ωB97M-V//ωB97X-D3(BJ) predicts that gaseous RuO⁺ (doublet, cation of: ruthenium monoxide) (remark: a ground state's spin is unsure) has a relative electronic energy of the quartet state (doublet = 0) of 0.01 eV.
PBE0-D3(BJ)//ωB97X-D3(BJ) gives gaseous Mo(C4H6)(CO)2⁺ (doublet, cation of: (butadiene)dicarbonylmolybdenum) (remark: a ground state's spin is unsure) a relative electronic energy of the quartet state (doublet = 0) of 0.21 eV.
B2GP-PLYP-D3(BJ)//ωB97X-D3(BJ) predicts that gaseous Ru(dmae)2⁺ (doublet, cation of: bis(2-dimethylaminoethoxo)ruthenium) (remark: a ground state's spin is unsure; spin-contaminated) has a relative electronic energy of the quartet state (doublet = 0) of 0.03 eV.
B2GP-PLYP-D3(BJ)//ωB97X-D3(BJ) predicts that gaseous Ti(NEt2)2⁻ (doublet, anion of: bis(diethylamido)titanium) (remark: spin-contaminated) has a relative electronic energy of the quartet state (doublet = 0) of 0.17 eV.
PBE0-D3(BJ)//ωB97X-D3(BJ) predicts that gaseous Zr(NEt2)2⁻ (doublet, anion of: bis(diethylamido)zirconium) has a relative electronic energy of the quartet state (doublet = 0) of 0.26 eV.
ωB97M-V//ωB97X-D3(BJ) predicts that gaseous Mo(NH2)4⁻ (doublet, anion of: tetraamidomolybdenum) (remark: a ground state's spin is unsure) has a relative electronic energy of the quartet state (doublet = 0) of 0.14 eV.
PBE0-D3(BJ)//ωB97X-D3(BJ) predicts that gaseous MoCpMe(CO)⁺ (doublet, cation of: carbonyl(cyclopentadienyl)(methyl)molybdenum) has a relative electronic energy of the quartet state (doublet = 0) of 0.47 eV.
ωB97M-V//ωB97X-D3(BJ) predicts that gaseous W(OMe)4⁻ (doublet, anion of: tetramethoxotungsten) has a relative electronic energy of the quartet state (doublet = 0) of 0.44 eV.
B2GP-PLYP-D3(BJ)//ωB97X-D3(BJ) predicts that gaseous ReO(OH)⁻ (doublet, anion of: hydroxooxorhenium) has a relative electronic energy of the quartet state (doublet = 0) of 0.62 eV.
ωB97M-V//ωB97X-D3(BJ) gives gaseous W(CO)(NO) (name: carbonyl(nitrosyl)tungsten) (remark: the quartet is spin-contaminated, so the true gap may differ much) a relative electronic energy of the quartet state (doublet = 0) of 0.15 eV.
ωB97M-V//ωB97X-D3(BJ) gives gaseous IrI(CO)⁺ (doublet, cation of: carbonyliodoiridium) a relative electronic energy of the quartet state (doublet = 0) of 0.41 eV.
B2GP-PLYP-D3(BJ)//ωB97X-D3(BJ) gives gaseous TaMe2 (name: dimethyltantalum) (remark: spin-contaminated) a relative electronic energy of the quartet state (doublet = 0) of 0.14 eV.